Calculated properties

Calculations on orthorhombic Ag2GeTe2S (space group Cmc21, orthorhombic) with r²SCAN+rVV10 yield a dE_g/dP of 42.9 meV/GPa, a calculated slope of E_g versus the natural logarithm of volume of -2.08 eV, a calculated volume deformation potential of the minimum direct band gap of -2.40 eV and a B of 48.7 GPa.